{"compound": "amorphous InGaZnO4 quenched at 3 K/ps", "system": "O atom (bonded to 1 In, 2 Ga and 1 Zn; 3.82 Å from the defect) at interstitial H (charge +1; as a hydroxyl; nearest metals Zn at 2.4 Å, Zn at 2.5 Å, In at 2.6 Å, In at 2.8 Å and Ga at 3.3 Å)", "method": "r²SCAN", "remark": "such values missed their lab check; a learned potential made the glass", "quadrupole coupling C_Q of ¹⁷O [MHz]": -2.85, "field-gradient asymmetry η": 0.36}